Computed values

| Formula | Space group | Theory | Result |
|---|---|---|---|
| La2Ni7 | P63/mmc | r2SCAN meta-GGA | average Bader volume per La atom 19.3 Å³; average Bader volume per Ni atom 13.3 Å³ |
| C12H8FN3 | P-1 | r2SCAN+rVV10 | energy separation ΔE to the next valence band 0.01 eV |